First-principles data

Compound & Symmetry & System & Theory & Remark & Result \\
\hline
gas-phase reaction HN(CH3)2 + cyclo[CH2SiH2CH2SiH2] → CH3N(CH3)SiH2CH2SiH2CH3 & - & second reactant: a molecular model of a carbosilane ring of two Si; surface modeled: a low-k organosilicate & CCSD(T)//ωB97X-D3(BJ) & not checked against measurements & enthalpy change from reactants to products at 298 K -136.5 kJ/mol \\
gas-phase dissociative ionization e⁻ + IMe → C5H7N2 (SMILES [CH2]n1[c-][n+](C)cc1) + H⁺ + 2 e⁻ & - & parent molecule: 1,3-dimethylimidazol-2-ylidene & ωB97M-V//ωB97X-D3(BJ) & - & thermodynamic threshold energy at 0 K 17.49 eV \\
hydroxylated monoclinic HfO2(001), with 7.6 bridging OH per nm² & - & etch step *Hf + *OH + HF(g) + H2O(g) → *Hf-F + H2O(g) + H2O(g) (HF turning OH into H2O, with H2O as the proton's relay), 1.06 nm² cell & rev-vdW-DF2//r2SCAN+rVV10 & not checked against measurements & total binding energy of the two co-adsorbed molecules before reaction (negative if bound) -1.47 eV; energy change of reaction, separated reactants to products after desorption 0.10 eV; reaction energy before product desorption, relative to the separated reactants -1.56 eV \\
rhombohedral Ba2Mg17 & #166 & r2SCAN structure & PBEsol & - & mean Fermi velocity vF 4.53 ×10⁵ m/s \\